δ-Gd2Si2O7 (Pnma, orthorhombic) was studied in r²SCAN, where its energy of formation equals -3.44 eV per atom.

Within r2SCAN+rVV10, CdICl (P21/m) is found to have an energy of formation of -1.05 eV per atom.

Within r²SCAN, a disordered solid solution of Cu2ZnSn0.375Ge0.625S4 (I-4, tetragonal) is found to have an energy of formation of -0.57 eV per atom.

Within r²SCAN, a disordered solid solution of GaN0.938Sb0.062 (P6_3mc, hexagonal) is found to have an energy of formation of -0.47 eV per atom.

Within r2SCAN+rVV10, Mg2HgTe3 (Cc, monoclinic) is found to have an energy of formation of -0.73 eV per atom.

Within r²SCAN, a disordered solid solution of Co21GaCrB6 (Fm-3m, cubic) is found to have an energy of formation of -0.10 eV per atom.

Within r2SCAN+rVV10, ordered CdTe0.25Se0.75 (R3m, rhombohedral) is found to have an energy of formation of -0.66 eV per atom.

A random alloy of Ni0.254Co0.746 (Fm-3m) was studied in r²SCAN, where its energy of formation equals 0.01 eV per atom.

Within r²SCAN, a disordered solid solution of Al0.746Rh0.254 (Fm-3m, cubic) is found to have an energy of formation of -0.51 eV per atom.

Ag2SbF8 (C2/m, monoclinic) was studied in r2SCAN+rVV10, where its energy of formation equals -1.96 eV per atom.

Within r²SCAN, a disordered solid solution of Lu0.75Gd0.25TaO4 (P2/c, monoclinic) is found to have an energy of formation of -3.52 eV per atom.

CoRh2O4 (Fd-3m, cubic) was studied in r2SCAN+U, where its energy of formation equals -1.11 eV per atom.

A disordered solid solution of Zr5Si2.25Ir0.75 (P6_3/mcm, hexagonal) was studied in r²SCAN, where its energy of formation equals -0.80 eV per atom.

NiPdTe2 (Immm, orthorhombic) was studied in r2SCAN+rVV10, where its energy of formation equals -0.21 eV per atom.

Within r2SCAN+rVV10, a disordered solid solution of Zr(S0.936O0.064)2 (P-3m1, trigonal) is found to have an energy of formation of -1.90 eV per atom.

NiRhF6 (R-3) was studied in r²SCAN, where its energy of formation equals -1.94 eV per atom.

ordered AgGa0.5Al0.5Te2 (I-4, tetragonal) was studied in r2SCAN+rVV10, where its energy of formation equals -0.35 eV per atom.

A random alloy of ZrTe1.481S0.519 (P-3m1) was studied in r2SCAN+rVV10, where its energy of formation equals -1.23 eV per atom.

Sr2Ir2GaGe (P4mm) was studied in r²SCAN, where its energy of formation equals -0.63 eV per atom.

Within r²SCAN, a disordered solid solution of Ba3Nb0.5As1.5O8 (R-3m, rhombohedral) is found to have an energy of formation of -2.68 eV per atom.

Within r2SCAN+rVV10, BiInS2 (C2/m) is found to have an energy of formation of -0.55 eV per atom.

Within r²SCAN, a disordered solid solution of BaMo0.9W0.1O4 (I4_1/a, tetragonal) is found to have an energy of formation of -2.77 eV per atom.

Within r²SCAN, a disordered solid solution of Co0.733Rh0.267Ga (Pm-3m, cubic) is found to have an energy of formation of -0.32 eV per atom.

A random alloy of Cu0.25Ag0.75InTe2 (I-42d) was studied in r2SCAN+rVV10, where its energy of formation equals -0.32 eV per atom.

A disordered solid solution of La0.25Y0.75PtAl (Pnma, orthorhombic) was studied in r²SCAN, where its energy of formation equals -1.20 eV per atom.

A random alloy of Nb0.5W0.5S2 (R3m) was studied in r2SCAN+rVV10, where its energy of formation equals -1.06 eV per atom.

A random alloy of Sr2V0.375Ti0.625O4 (I4/mmm) was studied in r2SCAN+U, where its energy of formation equals -3.24 eV per atom.

GdInI6 (C2, monoclinic) was studied in r2SCAN+rVV10, where its energy of formation equals -1.09 eV per atom.

Within r²SCAN, a random alloy of Ba0.619Pb0.381TiO3 (P4mm) is found to have an energy of formation of -3.07 eV per atom.

Within r²SCAN, Ca4NiO6 (R-3c, rhombohedral) is found to have an energy of formation of -2.64 eV per atom.

A random alloy of Al3.5Rh0.5C3 (R-3m) was studied in r²SCAN (remark: Its Rh was calculated without spin, though such an ion may have a moment. In our three tests the state with spin was the lower, so these values may be a wrong state's), where its energy of formation equals -0.02 eV per atom.

Sr2CoOsO6 (P-1, triclinic) was studied in r2SCAN+U, where its energy of formation equals -2.18 eV per atom.